First-principles data

formula & symmetry & functional & ΔH_mix relative to BiI3 (R-3) and SbI3 (R-3) [meV per atom] \\
\hline
Bi3SbI12 & R3 & PBE+D3(BJ) & 0.342 \\